r2SCAN gives a dilute Co solute in Nb15CoB16 in Cmm2 (remark: with the Co on B) a heat of solution of the dopant of 1.18 eV, a heat of solution of the dopant at saturation of 1.28 eV, a change of volume by one atom of the dopant of 6.9 Å³ and a binding energy of the dopant with a vacancy of 0.24 eV.
the study of a defect (r²SCAN, against HSE06's band edges) gives the Fe_{Si} defect in Bi12SiO20 (bismuth silicon oxide) in I23, no. 197 a defect's formation energy in mid-gap, under the growth that favours it of -0.05 eV.
r2SCAN predicts that NiLiAsO4 in Pnma, no. 62 has a largest atomic moment of 1.66 μB, a magnetisation of 0.00 T and a lead of parallel spins over the best other order of -23 meV per magnetic atom.
r2SCAN predicts that c-boron phosphide has a bulk modulus of 169 GPa. When it is measured, the bulk modulus is 173 GPa.
PBEsol predicts that Sn16Cu47Co in Cm, no. 8 has a volume of 13.8 Å³/atom.
RPBE gives a (001)-oriented surface of Ir2MgPr2 in Immm, no. 71 an adsorption energy of O by RPBE of -1.48 eV, an adsorption energy of CO by RPBE of -2.07 eV and an adsorption energy of O less that of CO by RPBE of 0.60 eV.
r2SCAN gives TaHfB2 in Amm2, no. 38 a formation energy of -0.84 eV/atom.
r2SCAN predicts that GaCo4Ti3 in P4/mmm, no. 123 has a formation energy of -0.44 eV/atom.
r2SCAN gives AuPd3Ca2Si4 in P-4m2, no. 115 a density of 6.65 g/cm³, an energy above competing phases of 1 meV/atom, a cohesive energy of 4.59 eV/atom and a states at Fermi level of 0.45 per eV per atom.
the study of a defect (r²SCAN, along one configuration coordinate) predicts that the P_{S} defect in Ga2Ag2SeS3 in C2, no. 5 has a defect's Huang-Rhys factor of 6.1 and a room-temperature width of the acceptor's emission band of 0.23 eV.
r2SCAN predicts that the (10-1) surface of La4Sb3S in P2/c has a work function of 3.25 eV.
the study of a defect (r²SCAN, against HSE06's band edges) predicts that the As_{S} defect in GaCuSeS in I2_12_12_1, no. 24 has a defect's formation energy in mid-gap, under the growth that favours it of 0.55 eV.